Simulation summary

Crystal & Symmetry & System & Functional & Remark & Result \\
\hline
Ge & Fd-3m & interstitial Cu at the 30° Shockley partial, Burgers vector 1/6⟨112⟩, line along ⟨110⟩, glide plane (111), core structure: glide set, with its core atoms paired along the line, one defect per 16.1 Å of line & r2SCAN & this method missed its lab check in Si & defect–dislocation binding energy at E$_{F}$ = E$_{V}$ + 0.09 eV, positive for attraction 0.42 eV; defect–dislocation binding energy at E$_{F}$ = E$_{V}$ + 0.23 eV, positive for attraction 0.69 eV \\
GaAs & F$\bar{4}$3m & Zn_Ga at the As core of the 30° Shockley partial dislocation, Burgers vector 1/6⟨112⟩, line along ⟨110⟩, glide plane (111), core structure: glide set, with its core atoms paired along the line, one defect per 16.0 Å of line & HSE06 on r2SCAN geometries & the same calculation in r2SCAN missed its lab check in Si; includes the potential of a charged line, which depends on the cell & dislocation binding energy of the defect with charge -1, positive if attractive 0.38 eV \\
Ru & P6$_{3}$/mmc & Y_Ru at a basal <a>-type edge dislocation, dislocation with 1/3⟨11-20⟩ Burgers vector on the (0001) slip plane, line parallel to ⟨1-100⟩, supercell length 9.3 Å per defect along the line & PBEsol & the same calculation in r2SCAN missed its lab check in other metals & binding energy to the dislocation (positive = attractive) 3.15 eV \\
Si & Fd$\bar{3}$m & Si vacancy at the interstitial-type Frank partial dislocation, Burgers vector 1/3⟨111⟩, line along ⟨110⟩, fault plane (111), core structure: 5/7 ring, with every atom fourfold, one defect per 15.4 Å of line & HSE06 on r2SCAN geometries & the same calculation in r2SCAN missed its lab check & dislocation binding energy of the defect with charge 0, positive if attractive 2.70 eV; dislocation binding energy of the defect with charge +1, positive if attractive 2.94 eV \\
Rh & Fm$\bar{3}$m & substitutional Ru on the Rh site at the 1/2⟨110⟩ 60° dislocation, Burgers vector b = 1/2⟨110⟩, ξ = ⟨110⟩, glide on (111), linear defect density of 1 per 8.0 Å & PBEsol & the same calculation in r2SCAN missed its lab check in other metals; only the best place tried, as it's hardly bound or is repelled & binding energy to the dislocation (positive = attractive) 0.01 eV \\
GaN & P63mc & B on Ga's site at the threading mixed (a+c) dislocation, Burgers vector 1/3⟨11-23⟩, line along [0001], glide plane (1-100), lowest core structure found, one defect per 10.4 Å of line & r2SCAN & this method missed its lab check in Si; may not be converged with the cell's size; the clean core glided as it trapped holes & defect–dislocation binding energy at E$_{F}$ = E$_{V}$ + 0.5 eV, positive for attraction 2.53 eV; defect–dislocation binding energy at E$_{F}$ = E$_{V}$ + 1.99 eV, positive for attraction 2.53 eV \\
SiC & P63mc & F on C's site at the Si core of the basal 90° Shockley partial, 4H polytype, Burgers vector 1/3⟨1-100⟩, line along ⟨11-20⟩, glide plane (0001), core structure: glide set, with the double-period reconstruction, one defect per 12.3 Å of line & r2SCAN & this method missed its lab check in Si & dislocation binding energy of the defect with charge +1, positive if attractive 2.34 eV; dislocation binding energy of the defect with charge 0, positive if attractive 3.08 eV; dislocation binding energy of the defect with charge -1, positive if attractive 3.62 eV \\
Mo & Im$\bar{3}$m & Mo-site Y impurity at the edge dislocation (b = 1/2⟨111⟩), Burgers vector b = 1/2⟨111⟩, ξ = ⟨112⟩, glide on (110), linear defect density of 1 per 7.7 Å & PBEsol & the same calculation in r2SCAN missed its lab check in other metals & binding energy to the dislocation (positive = attractive) 1.75 eV \\